{"compound": "Fe1 Mo1 O3", "space_group": "P-31c", "method": "r2SCAN+U", "heat of formation [eV atom⁻¹]": -1.73}
{"compound": "O6 Sn2 V1", "space_group": "C2/m", "method": "r2SCAN+U+rVV10", "average volume per atom [Å^3/atom]": 12.2}
{"compound": "BaCa2CuFe2O7", "space_group": "P4/mmm", "method": "r2SCAN+U", "elastic shear modulus [GPa]": 68, "Young's modulus E [GPa]": 176}
{"compound": "Ni3 Pd2", "space_group": "R-3m", "method": "GGA-PBEsol", "net magnetic moment μ [Bohr magnetons per atom]": 0.55}
{"compound": "C1 Hf3 N1", "space_group": "R3m", "method": "r²SCAN", "ρ_calc [g/cm^3]": 12.98, "energy relative to competing phases [meV/atom]": 18, "E_coh [eV atom⁻¹]": 7.56, "DOS at EF [per eV per atom]": 0.60}
{"compound": "Cu2PdGeO5", "space_group": "P2/m", "method": "r²SCAN", "average volume per atom [Å^3/atom]": 11.9}
{"compound": "Mn1 N4 V1 Zn3", "space_group": "Cmc21", "method": "r²SCAN", "average volume per atom [Å^3/atom]": 11.8}
{"compound": "Fe1 Te2 Tl1", "space_group": "P21/c", "method": "HSE", "calculated energy band gap [eV]": 1.21, "experiment": "Fe1 Te2 Tl1 (phase not stated): band gap 0.42 eV (electrical conductivity vs temperature)"}
{"compound": "H4 Hf3 O4", "space_group": "Pmmn", "method": "HSE", "calculated energy band gap [eV]": 3.35}
{"compound": "LaAuS", "space_group": "P4/nmm", "method": "r2SCAN+rVV10", "ρ_calc [g/cm^3]": 8.68, "energy relative to competing phases [meV/atom]": 59, "E_coh [eV atom⁻¹]": 5.39, "DOS at EF [per eV per atom]": 0.28}
{"compound": "Ba1 Sb2", "space_group": "P21/c", "method": "r²SCAN", "net magnetic moment μ [Bohr magnetons per atom]": 0.00}
{"compound": "F1 Mn1 Se3 V1", "space_group": "Cm", "method": "r2SCAN+rVV10", "heat of formation [eV atom⁻¹]": -1.32}
{"compound": "Cu3 In1 O3", "space_group": "P2/c", "method": "r2SCAN+rVV10", "ρ_calc [g/cm^3]": 6.54, "energy relative to competing phases [meV/atom]": 72, "E_coh [eV atom⁻¹]": 4.32, "DOS at EF [per eV per atom]": 0.02}
{"compound": "chalcopyrite zinc silicon phosphide(100) slab", "method": "r²SCAN", "specific surface energy [J/m²]": 1.13}
{"compound": "Ba2 N1 O3 Os1", "space_group": "Immm", "method": "r²SCAN", "ρ_calc [g/cm^3]": 8.24, "energy relative to competing phases [meV/atom]": 72, "E_coh [eV atom⁻¹]": 5.51, "DOS at EF [per eV per atom]": 0.33}
{"compound": "Ag4 S3 Zn1", "space_group": "R-3m", "method": "r2SCAN+rVV10", "net magnetic moment μ [Bohr magnetons per atom]": 0.00}
{"compound": "Ag3 Co3 Sb4", "space_group": "P4/mmm", "method": "r2SCAN+rVV10", "heat of formation [eV atom⁻¹]": 0.27}
{"compound": "Mg2SiO3(OH)2", "space_group": "P31m", "method": "r2SCAN+rVV10", "elastic shear modulus [GPa]": 36, "Young's modulus E [GPa]": 95}
{"compound": "wurtzite zinc selenide", "space_group": "P63mc", "method": "HSE", "calculated energy band gap [eV]": 2.38, "experiment": "band gap 2.8 eV (wurtzite)"}
{"compound": "Cu1 Ni1 Sc2", "space_group": "P21/m", "method": "r²SCAN", "heat of formation [eV atom⁻¹]": -0.36}
{"compound": "B2 Fe1 W2", "space_group": "P4/mbm", "method": "r²SCAN", "net magnetic moment μ [Bohr magnetons per atom]": 0.00}
{"compound": "O2 Ti1 V1", "space_group": "P63/mmc", "method": "HSE", "average volume per atom [Å^3/atom]": 9.7}
{"compound": "Mn2SiN", "space_group": "P63/mmc", "method": "r²SCAN", "net magnetic moment μ [Bohr magnetons per atom]": 0.00}
{"compound": "La1 Mn2 N1 P1", "space_group": "Cmcm", "method": "r²SCAN", "μ_0M (r2SCAN) [T]": 0.00}